DFT results

Ca4Mg5Sc [P4/mmm] by DFT (PBEsol) => DOS near EF (about ±0.2 eV) 0.975 states/eV per atom
GdInO3 [P6_3cm], substitutional Ag on the In site (AgIn), 1 in 6 by DD-RSH-CAM (remark: doubtful) => theoretical max. energy gap near EF 2.880 eV
CoPtSe4, substitutional Al on the Co site (AlCo) in a sheet, 1 in 6 by hybrid DFT (HSE06) => electron work function 6.11 eV
Fr4Na3AgS4 [C2/m] by hybrid DFT (HSE06) => mh* (harmonic average over directions) 1.247 mₑ
diamond-cubic Ge [Fd-3m], Ru substituting for Ge, 1 in 54 by GFN1-xTB (tight binding) => theoretical highest occupied to lowest unoccupied eigenvalue gap 0.000 eV
Mg2AgInTe4 [I-42m] by hybrid DFT (HSE06) => theoretical max. energy gap near EF 2.008 eV, theoretical highest occupied to lowest unoccupied eigenvalue gap 2.008 eV
RhNi3 (0001) [P6_3/mmc], 8.2 Å film by DFT (r2SCAN) => magnetic moment per atom 0.90 μB per atom
VNi [Cmmm] by DFT (PBEsol) => atomic volume 11.4 Å³ per atom
VMn3Te8, sheet by GAM (remark: doubtful: the moment doesn't fit the electron count, so bands are partly filled on this k-mesh) => largest local spin magnetic moment μ_spin 3.638 Bohr magnetons
ordered Ta1.5Nb2.5N3 [Amm2] by TM => DOS near EF (about ±0.4 eV) 0.368 states/eV per atom
Na2LiRhH6 (110) [Fm-3m], 7.6 Å film by GW (G₀W₀@r2SCAN) => theoretical energy gap 5.20 eV
Ti2VSn (110) [P4/mmm], 11.7 Å film by HSE03 => electron work function 4.56 eV
TeS2 [C2] by DFT-LDA => shear modulus (VRH average) 21.60 GPa, VRH-averaged elastic modulus E 53.23 GPa, isotropic Poisson ratio (VRH) 0.232, speed of sound (longitudinal, polycrystalline) 3.682 km s⁻¹, transverse acoustic velocity vT in polycrystalline form 2.174 km s⁻¹, elastic Debye temperature θD 251.4 K
BaRuO3 [P6_3mc] by DFT (r2SCAN) => cell length a 5.753 angstrom, unit-cell parameter c 5.075 angstrom, density 6.538 g/cm^3, average nearest-neighbor distance 2.162 angstrom, average nearest-neighbor distance around Ba (CN = 9) 2.877 angstrom
Hf3CN2 [P4/mmm] by DFT (r2SCAN) => cell length a 3.226 angstrom, unit-cell parameter c 13.71 angstrom
ordered Hf0.8Zr0.2S2 [P-3m1], substitutional Ta on the Hf site (TaHf) (site 2 of 2), 1 in 12 by DFT-LDA (remark: doubtful: the moment doesn't fit the electron count, so bands are partly filled on this k-mesh) => total spin magnetic moment of the cell 0.560 Bohr magnetons, largest local spin magnetic moment μ_spin 0.221 Bohr magnetons
CrRh2Se4 [P-1], neutral Rh vacancy defect (VRh), 28-atom cell by EV93 => DOS near EF (about ±0.4 eV) 0.346 states/eV per atom, spin polarisation in the vicinity of the Fermi level 1.88 %, total spin magnetic moment of the cell 0.325 Bohr magnetons, largest local spin magnetic moment μ_spin 3.079 Bohr magnetons
TaWSi4 [C2/m] by r2SCAN-L => DOS near EF (about ±0.4 eV) 0.242 states/eV per atom
ordered Nb3Se0.75S0.25 [Fm-3] by MS-PBEl (remark: doubtful: it includes the strain energy of another functional's geometry) => enthalpy of formation -0.17 eV atom⁻¹
FePbO3 [R-3], sheet, 2 layers by DFT-LDA (remark: doubtful) => electron work function 3.67 eV
Na2Cu2CrTe4 [C2/m], (010) surface, 5.9 Å film by DFT (r2SCAN) => theoretical energy gap 0.00 eV
Ba4Zn2As2BiSb [Pm] by DFT-LDA (remark: doubtful: it includes the strain energy of another functional's geometry) => enthalpy of formation -0.87 eV atom⁻¹
Se2S [P2_1], neutral antisite S on the Se sublattice (SSe) (site 1 of 2), 48-atom cell, S-rich by r2SCAN+D3(BJ) => defect formation energy -0.08 eV
NbSn3S8, substitutional Ta on the Nb site (TaNb) in a sheet, 1 in 4 by hybrid DFT (HSE06) => theoretical max. energy gap near EF 0.565 eV
Mg2SiO4 [P-3m1], substitutional Te on the Si site (TeSi), 1 in 6 by HISS => theoretical max. energy gap near EF 4.951 eV, theoretical highest occupied to lowest unoccupied eigenvalue gap 4.951 eV [expt.: undoped Mg2SiO4 (forsterite, Pnma): band gap = 8.8 eV]
Na [Im-3m], neutral interstitial C (C_{i}), 32-atom cell by DFT-LDA (remark: doubtful) => DOS near EF (about ±0.4 eV) 0.503 states/eV per atom
ZrTi5C6 (010) [C2/m], 13.9 Å film by DFT (r2SCAN) => surface energy per unit area 3.81 J/m²
Nb2CrB2 [P4/mbm] by DFT-LDA => enthalpy of formation -0.67 eV atom⁻¹
GaAl2AsSb2 (010) [Cm], 6.4 Å film by DFT (PBEsol) (remark: doubtful: the gap is so narrow that the bands may be crossed or inverted) => theoretical minimum direct band gap 0.447 eV
NaLi2CrO4 [I-42m] by DFT (PBEsol) => second-order elastic constant C13 49.35 GPa, second-order elastic constant C33 45.60 GPa, second-order elastic constant C44 38.92 GPa, largest local spin magnetic moment μ_spin 0.792 Bohr magnetons, isotropic Poisson ratio (VRH) 0.302, speed of sound (longitudinal, polycrystalline) 5.538 km s⁻¹
ordered AuCuAl0.5In1.5Te4 [C2] by CAM-B3LYP (remark: doubtful: it includes the strain energy of another functional's geometry) => ΔE_mix vs. I-4 AuCuIn2Te4 and I-4 AuCuAl2Te4 4.288 meV per atom
Ti4CoAl3 (010) [Cm], 7.5 Å film by DFT (r2SCAN) => average nearest-neighbor distance 2.531 angstrom, slab thickness d between the centres of the outermost atoms 6.311 angstrom, shortest interatomic distance 2.281 angstrom